Computed values

According to r2SCAN+rVV10, Bi2RhY6 [P-62m, no. 189] has a per-atom electron population of the occupied Bi(6p) states of 3.8 and a barycentre of the filled part of the Bi 6p band referenced to the Fermi energy of -3.10 eV.